First-principles data

CF3C(O)CC(CF3)O adsorbed on Ir(111) was studied in rev-vdW-DF2, where its shortest bond from adsorbate O to surface Ir equals 2.08 Å, its shortest bond from adsorbate C to surface Ir equals 2.17 Å, its O-C bond length within the adsorbate equals 1.27 Å, its longest C-C bond length within the adsorbate equals 1.55 Å and its longest C-F bond length within the adsorbate equals 1.35 Å.